Computed values

compound  system  method  remark  saddle-point energy relative to the initial site, ZPE not included [eV]
oxygen outdiffusion at the ruthenium (10-10) surface  O coverage 10.1 atoms/nm² (7 per cell), most weakly bound atom moving from its most stable subsurface site (depth ≤ 2.15 Å) to its most stable surface site, the rest staying adsorbed  rev-vdW-DF2  not checked against measurements; a lower route may have been missed; the saddle leads to a state with another adatom moved; not the effective barrier, as the route passes a lower minimum that would trap the atom  0.37